Calculated properties

intermetallic Cu<sub>5</sub>Ag (Pmmm); r²SCAN; enthalpy of formation: 0.07 eV/atom
CsNiPuS3 (Cmcm); r²SCAN+rVV10; enthalpy of formation: -1.50 eV/atom
nickel tin antimonide NiSnSb (Pmn2<sub>1</sub>); r²SCAN; enthalpy of formation: -0.14 eV/atom
intermetallic Zr<sub>3</sub>IrAl<sub>3</sub> (Cmcm); r²SCAN; enthalpy of formation: -0.66 eV/atom